Calculated properties

Task: estimate the r2SCAN+rVV10 result for Sr6RhPd (C2/m).
Answer: interband contribution to ε2 at 3 eV 4.7 and interband contribution to ε2 at 5 eV 1.6

Task: estimate the r2SCAN result for Cu2PdZr (Cmcm, No. 63).
Answer: interband contribution to ε2 at 0.5 eV 36, interband contribution to ε2 at 0.75 eV 22, interband contribution to ε2 at 1 eV 23, interband contribution to ε2 at 1.25 eV 24, interband contribution to ε2 at 1.5 eV 26 and interband contribution to ε2 at 2 eV 25

Q: What does r2SCAN give for CaCu2GaGe (Imm2, No. 44)?
A: The interband contribution to ε2 at 3 eV is 13 and the interband contribution to ε2 at 5 eV is 6.6.

Q: What does r2SCAN give for Ge4Pt3TiY2 (P-4m2, No. 115)?
A: The interband contribution to ε2 at 3 eV is 12 and the interband contribution to ε2 at 5 eV is 8.5.

Task: estimate the r2SCAN result for Nb6VW2 (C2/m, No. 12).
Answer: interband contribution to ε2 at 3 eV 19 and interband contribution to ε2 at 5 eV 22

Q: What does r2SCAN give for Ni2Ti5ZnZr2 (P4/mbm, No. 127)?
A: The interband contribution to ε2 at 3 eV is 14 and the interband contribution to ε2 at 5 eV is 7.1.

Task: estimate the r2SCAN result for HfRhIrZn (F-43m).
Answer: interband contribution to ε2 at 3 eV 8.8 and interband contribution to ε2 at 5 eV 12

Q: What does r2SCAN give for AgNb3S6 (P63/mcm)?
A: The interband contribution to ε2 at 0.5 eV is 5.3, the interband contribution to ε2 at 0.75 eV is 3.0, the interband contribution to ε2 at 1 eV is 2.2, the interband contribution to ε2 at 1.25 eV is 2.1, the interband contribution to ε2 at 1.5 eV is 1.8 and the interband contribution to ε2 at 2 eV is 1.7.

Task: estimate the r2SCAN+rVV10 result for LaSb2Y (R-3m, No. 166).
Answer: interband contribution to ε2 at 3 eV 11 and interband contribution to ε2 at 5 eV 9.3

Q: What does r2SCAN give for AlAu6Hf (C2/m, No. 12)?
A: The interband contribution to ε2 at 0.5 eV is 29, the interband contribution to ε2 at 0.75 eV is 45, the interband contribution to ε2 at 1 eV is 50, the interband contribution to ε2 at 1.25 eV is 55, the interband contribution to ε2 at 1.5 eV is 40 and the interband contribution to ε2 at 2 eV is 25.

Q: What does r2SCAN give for AgAl3Ga7 (P3m1, No. 156)?
A: The interband contribution to ε2 at 0.5 eV is 285, the interband contribution to ε2 at 0.75 eV is 152, the interband contribution to ε2 at 1 eV is 91, the interband contribution to ε2 at 1.25 eV is 70, the interband contribution to ε2 at 1.5 eV is 53 and the interband contribution to ε2 at 2 eV is 31.

Task: estimate the r2SCAN result for CrTa2V3 (R-3m, No. 166).
Answer: interband contribution to ε2 at 3 eV 18 and interband contribution to ε2 at 5 eV 14

Q: What does r2SCAN give for Ba2MgPd4Sn3 (P-4m2, No. 115)?
A: The interband contribution to ε2 at 0.5 eV is 74, the interband contribution to ε2 at 0.75 eV is 41, the interband contribution to ε2 at 1 eV is 25, the interband contribution to ε2 at 1.25 eV is 21, the interband contribution to ε2 at 1.5 eV is 18 and the interband contribution to ε2 at 2 eV is 11.

Task: estimate the r2SCAN result for Al2CuIr2MnTi2 (P-4m2, No. 115).
Answer: interband contribution to ε2 at 3 eV 23 and interband contribution to ε2 at 5 eV 12

Task: estimate the r2SCAN result for AgAuMg (Imm2, No. 44).
Answer: interband contribution to ε2 at 3 eV 5.7 and interband contribution to ε2 at 5 eV 4.0

Task: estimate the r2SCAN result for Au3Ba2Ga4Sb (P-4m2, No. 115).
Answer: interband contribution to ε2 at 3 eV 13 and interband contribution to ε2 at 5 eV 5.4

Q: What does r2SCAN give for RhRuTi2 (Fm-3m, No. 225)?
A: The interband contribution to ε2 at 3 eV is 34 and the interband contribution to ε2 at 5 eV is 15.

Q: What does r2SCAN give for Al2CrCu (P4/mmm, No. 123)?
A: The interband contribution to ε2 at 0.5 eV is 54, the interband contribution to ε2 at 0.75 eV is 37, the interband contribution to ε2 at 1 eV is 23, the interband contribution to ε2 at 1.25 eV is 22, the interband contribution to ε2 at 1.5 eV is 20 and the interband contribution to ε2 at 2 eV is 19.

Q: What does r2SCAN give for AuCu4La (F-43m, No. 216)?
A: The interband contribution to ε2 at 0.5 eV is 129, the interband contribution to ε2 at 0.75 eV is 42, the interband contribution to ε2 at 1 eV is 24, the interband contribution to ε2 at 1.25 eV is 7.9, the interband contribution to ε2 at 1.5 eV is 5.3 and the interband contribution to ε2 at 2 eV is 22.

Task: estimate the r2SCAN result for AsCa2PPt6 (Pmmn, No. 59).
Answer: interband contribution to ε2 at 0.5 eV 69, interband contribution to ε2 at 0.75 eV 56, interband contribution to ε2 at 1 eV 33, interband contribution to ε2 at 1.25 eV 24, interband contribution to ε2 at 1.5 eV 19 and interband contribution to ε2 at 2 eV 15

Q: What does r2SCAN give for LaScAl (P4/nmm)?
A: The interband contribution to ε2 at 0.5 eV is 42, the interband contribution to ε2 at 0.75 eV is 50, the interband contribution to ε2 at 1 eV is 40, the interband contribution to ε2 at 1.25 eV is 33, the interband contribution to ε2 at 1.5 eV is 25 and the interband contribution to ε2 at 2 eV is 19.

Q: What does r2SCAN give for AsHfNb (Pnma, No. 62)?
A: The interband contribution to ε2 at 3 eV is 15 and the interband contribution to ε2 at 5 eV is 12.

Q: What does r2SCAN give for YCuIn (P-62m)?
A: The interband contribution to ε2 at 3 eV is 14 and the interband contribution to ε2 at 5 eV is 6.5.

Task: estimate the r2SCAN result for NP3Te4Y8 (R-3m, No. 166).
Answer: interband contribution to ε2 at 3 eV 6.3 and interband contribution to ε2 at 5 eV 9.9

Task: estimate the r2SCAN result for Ca2ScRh4As3 (P-4m2).
Answer: interband contribution to ε2 at 0.5 eV 49, interband contribution to ε2 at 0.75 eV 51, interband contribution to ε2 at 1 eV 26, interband contribution to ε2 at 1.25 eV 20, interband contribution to ε2 at 1.5 eV 13 and interband contribution to ε2 at 2 eV 16

Q: What does r2SCAN give for Co2MoSi (P4/mmm, No. 123)?
A: The interband contribution to ε2 at 3 eV is 21 and the interband contribution to ε2 at 5 eV is 9.7.

Q: What does r2SCAN give for YPd15In4 (P4/mmm)?
A: The interband contribution to ε2 at 0.5 eV is 95, the interband contribution to ε2 at 0.75 eV is 35, the interband contribution to ε2 at 1 eV is 23, the interband contribution to ε2 at 1.25 eV is 22, the interband contribution to ε2 at 1.5 eV is 27 and the interband contribution to ε2 at 2 eV is 30.

Q: What does r2SCAN give for AuTi2Zn (Pmmm, No. 47)?
A: The interband contribution to ε2 at 0.5 eV is 64, the interband contribution to ε2 at 0.75 eV is 42, the interband contribution to ε2 at 1 eV is 29, the interband contribution to ε2 at 1.25 eV is 25, the interband contribution to ε2 at 1.5 eV is 20 and the interband contribution to ε2 at 2 eV is 15.

Task: estimate the r2SCAN result for Ge2Pt5Y (Immm, No. 71).
Answer: interband contribution to ε2 at 0.5 eV 38, interband contribution to ε2 at 0.75 eV 33, interband contribution to ε2 at 1 eV 37, interband contribution to ε2 at 1.25 eV 33, interband contribution to ε2 at 1.5 eV 25 and interband contribution to ε2 at 2 eV 24

Q: What does r2SCAN give for Hf3Rh2CuAl3 (P-62m)?
A: The interband contribution to ε2 at 0.5 eV is 9.1, the interband contribution to ε2 at 0.75 eV is 17, the interband contribution to ε2 at 1 eV is 43, the interband contribution to ε2 at 1.25 eV is 49, the interband contribution to ε2 at 1.5 eV is 33 and the interband contribution to ε2 at 2 eV is 24.

Task: estimate the r2SCAN result for AgGaZn (C2/m, No. 12).
Answer: interband contribution to ε2 at 0.5 eV 78, interband contribution to ε2 at 0.75 eV 72, interband contribution to ε2 at 1 eV 50, interband contribution to ε2 at 1.25 eV 32, interband contribution to ε2 at 1.5 eV 24 and interband contribution to ε2 at 2 eV 18

Q: What does r2SCAN give for CoIrMnNb (Pmmm, No. 47)?
A: The interband contribution to ε2 at 0.5 eV is 22, the interband contribution to ε2 at 0.75 eV is 18, the interband contribution to ε2 at 1 eV is 27, the interband contribution to ε2 at 1.25 eV is 26, the interband contribution to ε2 at 1.5 eV is 25 and the interband contribution to ε2 at 2 eV is 23.